Simulation summary

We ran r2SCAN on the (013) surface of Nb₃W (Immm, No. 71) and found that its electron work function is 3.8 eV. We ran r2SCAN on the (110) surface of HfZrAu4 (P4/mmm) and found that its electron work function is 4.4 eV. We ran r2SCAN on the (001) surface of Sc₂Tc₂C₃ (C2/m, No. 12) and found that its electron work function is 4.6 eV. We ran r2SCAN on the (211) surface of ordered Ta₀.₇₅Nb₀.₂₅ (Pm3̄n, No. 223) and found that its electron work function is 4.0 eV. When the (101̄0) surface of K₃Ba₄Mn₁₂Ga₄As₁₆ (P3̄m1, No. 164) is calculated with r2SCAN, the electron work function is 2.7 eV. When the (001) surface of Sc₃SiS₂ (Immm, No. 71) is calculated with r2SCAN, the electron work function is 3.3 eV. When the (100) surface of pyrochlore Bi₂Ir₂O₇ is calculated with r2SCAN, the electron work function is 4.7 eV. We ran PBEsol on the (101̄1) surface of Hf₅Ir₃B (P6₃/mcm, No. 193) and found that its electron work function is 3.8 eV. When the (101) surface of HoScZn (Pnma, No. 62) is calculated with PBEsol, the electron work function is 3.2 eV. When the (010) surface of LaRuB₄ (Pbam, No. 55) is calculated with r2SCAN, the electron work function is 3.2 eV. We ran r2SCAN+rVV10 on the (110) surface of TaOsAs (Pnma, No. 62) and found that its electron work function is 4.7 eV. When the (041) surface of TiCoB₄ (Pbam, No. 55) (nonmagnetic calculation) is calculated with r2SCAN, the electron work function is 4.8 eV.